{"formula": "FeB-type zirconium monogermanide", "xc": "r2SCAN", "net magnetic moment [μB per atom]": 0.00}
{"formula": "Ti2BS", "sg": "P63/mmc", "xc": "r2SCAN", "net magnetic moment [μB per atom]": 0.00}
{"formula": "KCaH3", "sg": "Pnma", "xc": "HSE06", "net magnetic moment [μB per atom]": 0.00}
{"formula": "1T-titanium ditelluride", "sg": "P-3m1", "xc": "optB86b-vdW", "net magnetic moment [μB per atom]": 0.00}
{"formula": "Ti2CuC", "sg": "P63/mmc", "xc": "r2SCAN", "remark": "the magnetic order is undecided", "net magnetic moment [μB per atom]": 0.12}
{"formula": "W2MoB3", "sg": "Cmcm", "xc": "vdW-DF-cx", "net magnetic moment [μB per atom]": 0.00}
{"formula": "LiRu2Si", "sg": "Fm-3m", "xc": "r2SCAN", "net magnetic moment [μB per atom]": 0.00}
{"formula": "MnFe2Rh3", "sg": "P-3m1", "xc": "r2SCAN", "net magnetic moment [μB per atom]": 2.31}
{"formula": "Li2CrVO4", "sg": "P2/m", "xc": "r2SCAN+U", "remark": "the magnetic order is undecided", "net magnetic moment [μB per atom]": 0.12}
{"formula": "Zn5Se3Cl4", "sg": "C2/m", "xc": "HSE06", "net magnetic moment [μB per atom]": 0.00}
{"formula": "CaSiN2", "sg": "Pbca", "xc": "r2SCAN", "net magnetic moment [μB per atom]": 0.00}
{"formula": "GeAsH", "sg": "P3m1", "xc": "r2SCAN+rVV10", "net magnetic moment [μB per atom]": 0.00}